Calculated properties

rhombohedral Br4Rb6S (R-3c, No. 167), (11-20) facet / r²SCAN+rVV10 / ionisation energy: 3.42 eV
rhombohedral AsHgInSe (R3m, No. 160) / HSE06 with spin-orbit coupling / proportion of Rashba-type spin texture at the CB edge calculated with HSE06: 100 % / fraction of the CBM spin texture along a single axis (HSE06): 50 % / overall single-axis fraction of the CBM spin texture (HSE06): 50 % / HSE06 VBM valley splitting: 0.000 meV / direct–fundamental bandgap difference ΔEg in HSE06 with SOC: 0.00 eV
Ni6InTe2 (I4mm) / the RPA on formation and cohesion (on r²SCAN's orbitals) / cohesive energy in the random-phase approximation: 3.74 eV/atom
UCo2Si2 (I4/mmm) / r²SCAN / average formation energy E_f for a vacancy set: 2.61 eV
cubic BaSi2 (P4332, No. 212) / r²SCAN / ρ_calc: 4.20 g cm⁻³ / energy relative to the most stable decomposition products: 21 meV per atom / atomisation energy per atom: 4.23 eV/atom; vs experimental value: BaSi2 (orthorhombic BaSi2 type, Pnma): density = 3.54 g/cm³
trigonal BrCl2K3 (P-3m1, No. 164), (10-12) facet / r²SCAN / surface energy per unit area: 0.14 J/m2
BeGeAsP (Cc), Se on P's site / a hydrogen-like model (on r²SCAN's band mass) (remark: a hydrogen-like estimate) / donor level below the CBM (HSE06): 0.04 eV / HSE06 depth of the defect's deepest level from the nearer band edge: 0.04 eV
orthorhombic Cu2O3Sr (Cmmm, No. 65) / r²SCAN+U / total magnetic moment per atom: 0.00 μB per atom